Simulation summary

Compound	Symmetry	Functional	Result
Sr3CaRu4P4	I4mm	optB88-vdW	mean atomic volume 23.5 Å3/atom
Sr₂ZnSe₂F₂	No. 115	WC	formation energy from the elements -2.45 eV per atom
Sc-Mo-Al compound Sc₄MoAl₃	No. 139	PBEsol	D(E) averaged from about 0.2 eV below to about 0.2 eV above EF 0.504 states/eV per atom; polycrystalline shear modulus in the Voigt-Reuss-Hill approximation 53.61 GPa; E_VRH 135.0 GPa; C11 190.7 GPa; C12 14.95 GPa; C13 74.23 GPa
MoRu	P-6m2	r²SCAN	a 2.752 Å; c-axis length 4.428 Å; mass density 11.26 g/cm³; mean distance to the closest neighbouring atom 2.725 Å